Calculations on ScOs2C2 [P-3m1] (no spin) with DFT-r2SCAN yield a volume of 12 Å³/atom.

With DFT-r2SCAN, we obtain for Mg2Zr3F15 [P2/m] a volume of 17 Å³/atom.